According to HSE06, Zn$_7$Pd(O$_2$)$_8$ (R$\bar{3}$) has a computed E$_g$ of 3.13 eV.
At the r2SCAN level, HoPt$_2$Si$_2$ (P4/nmm) shows a formation energy from the elements of -1.16 eV per atom.
According to r2SCAN, TaPt12Ag3 (P4/mmm) has a magnetization M of 0.00 μB/atom.
According to r2SCAN, Ti3N (R-3c) has a surface energy of the most stable facet and termination in the N-rich limit of 2.20 J/m2 and a Φ (lowest-energy face, lowest-energy termination, N-rich limit) of 3.59 eV.
According to r2SCAN, Pt$_{15}$CdSi$_8$ (I$\bar{4}$m2) has a modulus of rigidity of 63 GPa and a Young modulus of 172 GPa.
At the r2SCAN+rVV10 level, CuGa$_2$AsTe$_2$ (I$\bar{4}$m2) shows a magnetization M of 0.00 μB/atom.
At the the study of a molecule's splitting in DFT (RPBE, on a path from the gas that only a learned potential relaxed) level, the (111) surface of antifluorite Na$_2$O (remark: on (111)) shows a RPBE energy barrier for dissociative chemisorption of H$_2$(g) of 0.00 eV.
According to r2SCAN+rVV10, Ca3MgSn3 (C2/m) has a mass per unit volume of 4.14 g/cm³, an energy above the convex hull of competing phases of 38 meV per atom, a crystal binding energy relative to isolated atoms of 3.38 eV per atom and an electronic density of states at the Fermi level N(E$_F$) of 0.32 per eV per atom.